First-principles data

PET-OMat-S (machine-learned potential) predicts that Al2CuPt2Zr3Mg (space group Amm2) (remark: without LO-TO splitting) has an ω_max(Γ) of 295 1/cm.